DFT results

[HSE06-D3(BJ)//r2SCAN+rVV10] clean GaAs(111)B-(2×2) surface, neutral Cd atom on Ga's site, 1.66 nm² simulation cell (remark: r2SCAN+rVV10 missed its lab check; its electronic state is in doubt): E_seg (layer 6 → layer 2), negative if favorable = -0.17 eV